Simulation summary

- K3Ca2USe6 (C2/m): r2SCAN+rVV10 potassium 3p occupation number per atom 6.0, centroid of the occupied K 3p PDOS (E_VBM = 0) -13.04 eV, uranium 6d occupation number per atom 2.6, uranium 5f occupation number per atom 2.8, centroid of the occupied U 5f PDOS (E_VBM = 0) -0.55 eV, selenium 4p occupation number per atom 5.0
- Pd8Zn (I4/mmm, No. 139): r2SCAN meta-GGA palladium 4d occupation number per atom 9.3, Pd 4d-band center vs. E_F (occupied states) -2.54 eV, zinc 3d occupation number per atom 10, Zn 3d-band center vs. E_F (occupied states) -6.89 eV
- Y2Fe5B4 (Fmmm, No. 69): r2SCAN meta-GGA yttrium 4d occupation number per atom 2.1, Y 4d-band center vs. E_F (occupied states) -2.97 eV, iron 3d occupation number per atom 6.8, Fe 3d-band center vs. E_F (occupied states) -2.52 eV, boron 2p occupation number per atom 2.7, B 2p-band center vs. E_F (occupied states) -3.43 eV
- C16H20Cu2MgN2O22 (P-1, No. 2): r2SCAN+rVV10 nitrogen 2p occupation number per atom 1.8, centroid of the occupied N 2p PDOS (E_VBM = 0) -7.82 eV, hydrogen 1s occupation number per atom 0.4, centroid of the occupied H 1s PDOS (E_VBM = 0) -6.75 eV, copper 3d occupation number per atom 9.2, centroid of the occupied Cu 3d PDOS (E_VBM = 0) -1.88 eV
- KCu6P2 (P4/mmm, No. 123): r2SCAN meta-GGA potassium 3p occupation number per atom 6.0, K 3p-band center vs. E_F (occupied states) -14.47 eV, copper 3d occupation number per atom 9.8, Cu 3d-band center vs. E_F (occupied states) -3.13 eV, phosphorus 3p occupation number per atom 4.2, P 3p-band center vs. E_F (occupied states) -3.44 eV
- Ba6Ir2In (Immm): r2SCAN meta-GGA indium 5p occupation number per atom 3.2, In 5p-band center vs. E_F (occupied states) -0.71 eV
- CaNiGe2O6 (P21/c, No. 14): r2SCAN+U nickel 3d occupation number per atom 8.2, centroid of the occupied Ni 3d PDOS (E_VBM = 0) -2.40 eV, germanium 4s occupation number per atom 0.5, centroid of the occupied Ge 4s PDOS (E_VBM = 0) -7.86 eV, germanium 4p occupation number per atom 1.0, centroid of the occupied Ge 4p PDOS (E_VBM = 0) -4.87 eV
- Sr2MgZn3 (Fmmm, No. 69): r2SCAN meta-GGA zinc 3d occupation number per atom 10, Zn 3d-band center vs. E_F (occupied states) -7.29 eV